compound	symmetry	method	remark	mixing enthalpy with respect to Pm Mg3HgSSe3 and Pm Zn3HgSSe3 [meV/atom]
Mg2ZnHgSSe3	Pm	WC	doubtful: it includes the strain energy of another functional's geometry	-8.461